Computed values

When the (11-20) surface of SbPbAsO6 (P312) (5.2 Å film) is calculated with MACE-MPA-0 (machine-learned potential), the surface energy is 0.6 J/m². We ran PET-MAD-S 1.6 (machine-learned potential) on the (001) surface of B20 NiSi (P213) (6.7 Å film) and found that its surface energy is 1.0 J/m². When the (010) surface of orthorhombic PtSi (Pnma) (9.1 Å film) is calculated with PET-OMat-S (machine-learned potential), the surface energy is 1.4 J/m². We ran rev-vdW-DF2 on a (010) slab of FeB-type HfSi (Pnma) (5.6 Å film) (remark: doubtful: it includes the strain energy of another functional's geometry) and found that its surface energy is 2.1 J/m². We ran PBEsol on the (100) surface of FeVSi2 (P21) (4.6 Å film) (remark: doubtful) and found that its surface energy is 2.2 J/m². When a (100) slab of Al$_4$Ba (I4/mmm) (13.6 Å film) is calculated with r²SCAN (remark: doubtful: it includes the strain energy of another functional's geometry), the surface energy is 0.8 J/m². We ran PBEsol on a (110) slab of MoWN (P2/m) (9.9 Å film) (remark: doubtful: it includes the strain energy of another functional's geometry) and found that its surface energy is 2.6 J/m². When a (001) slab of rock-salt AgCl (Fm$\bar{3}$m) (16.8 Å film) is calculated with LDA (remark: doubtful: it includes the strain energy of another functional's geometry), the surface energy is 0.4 J/m². When a (111) slab of L12 Cu$_3$Au (10.9 Å film) is calculated with PBE+D3(BJ) (remark: doubtful: it includes the strain energy of another functional's geometry), the surface energy is 1.9 J/m². We ran PBE on the (010) surface of PtNiGe2 (P21/m) (7.2 Å film) (remark: doubtful: it includes the strain energy of another functional's geometry) and found that its surface energy is 1.3 J/m². We ran r2SCAN+rVV10 on a (100) slab of Hf$_3$Si$_2$ (P4/mbm) (14.0 Å film) (remark: doubtful: it includes the strain energy of another functional's geometry) and found that its surface energy is 2.7 J/m². When the (100) surface of GeSiO4 (Pmn21) (8.4 Å film) is calculated with PET-MAD-S 1.6 (machine-learned potential), the surface energy is 2.3 J/m². We ran rVV10 on the (11-20) surface of ferroelectric LiTaO3 (R3c) (5.1 Å film) (remark: doubtful: it includes the strain energy of another functional's geometry) and found that its surface energy is 1.2 J/m². We ran PET-OMAD-S (machine-learned potential) on a (11$\bar{2}$0) slab of Ge$_3$C (P3m1) (9.0 Å film) and found that its surface energy is 0.5 J/m². We ran PET-MAD-S 1.6 (machine-learned potential) on the (010) surface of HfZrO4 (P21/m) (7.1 Å film) and found that its surface energy is 1.2 J/m². We ran PBE+U on a (010) slab of CrF$_2$ (P2$_1$/c) (11.6 Å film) and found that its surface energy is 0.9 J/m². We ran r²SCAN on a (101) slab of Fe$_2$SrAs$_2$ (I4/mmm) (11.3 Å film) (remark: doubtful: it includes the strain energy of another functional's geometry) and found that its surface energy is 1.4 J/m². When the (010) surface of MgZnO2 (Cm) (6.5 Å film) is calculated with r²SCAN, the surface energy is 1.4 J/m². We ran SevenNet-0 (machine-learned potential) on a (110) slab of AlBAs$_2$ (C2/m) (7.0 Å film) and found that its surface energy is 0.7 J/m². When the (100) surface of TaNb4Ru5 (C2/m) (19.9 Å film) is calculated with SevenNet-0 (machine-learned potential), the surface energy is 1.5 J/m². When a (110) slab of B2 MnNi (Pm$\bar{3}$m) (8.1 Å film) is calculated with PBEsol, the surface energy is 2.0 J/m². When the (0001) surface of ScCd3 (P63/mmc) (7.2 Å film) is calculated with PET-OMat-S (machine-learned potential), the surface energy is 0.8 J/m². When the (110) surface of BSb (F-43m) (7.4 Å film) is calculated with vdW-DF-cx (remark: doubtful: it includes the strain energy of another functional's geometry), the surface energy is 1.4 J/m². When a (100) slab of Au (I4/mmm) (11.9 Å film) is calculated with MACE-MPA-0 (machine-learned potential), the surface energy is 1.0 J/m². Experiment gives Au (fcc, Fm-3m) a mean surface energy of 1.4 J/m². We ran PET-MAD-S 1.6 (machine-learned potential) on a (110) slab of NaCl-type TlBr (18.6 Å film) and found that its surface energy is 0.2 J/m². We ran PBE on the (001) surface of Ni2GeSi (P21) (13.7 Å film) (remark: doubtful: it includes the strain energy of another functional's geometry) and found that its surface energy is 0.5 J/m². We ran PET-MAD-S 1.6 (machine-learned potential) on the (0001) surface of RbSn3 (P63/mmc) (10.7 Å film) and found that its surface energy is 0.2 J/m². We ran LDA on a (100) slab of YScO$_3$ (C2/m) (11.6 Å film) (remark: doubtful: it includes the strain energy of another functional's geometry) and found that its surface energy is 1.0 J/m². When a (001) slab of wolframite-type WZnO$_4$ (9.8 Å film) is calculated with PET-OMAD-S (machine-learned potential), the surface energy is 1.0 J/m². When a (11$\bar{2}$0) slab of ordered Cd$_{0.4}$Hg$_{0.2}$Zn$_{0.4}$S (R3m) (4.0 Å film) is calculated with r²SCAN, the surface energy is 0.3 J/m². We ran MACE-MPA-0 (machine-learned potential) on a (110) slab of L10 FeNi (P4/mmm) (5.2 Å film) and found that its surface energy is 2.4 J/m². When a (101) slab of gamma-ZrH (5.4 Å film) is calculated with PET-MAD-S 1.6 (machine-learned potential), the surface energy is 1.6 J/m².